Simulation summary

| formula | functional | E_f (relative to the atom in c-Si and the same-charge host) [eV] |
|---|---|---|
| O–Si(IV)–O diffusion step for gallium at the model E interface between Si(110) and SiO2 (around site 30, Si–O–Si angles of 169° and 150°) in a cell carrying charge +1 | r²SCAN (CP2K, relaxed, basis: DZVP, spin orbit: False) | 2.43 |